Calculated properties

With v2-sregTM, we obtain for the (11-20) surface of ReB2-type RuB2 (space group P63/mmc) (8.7 Å film) a density of states within about 0.2 eV of the Fermi energy of 0.303 states/eV per atom.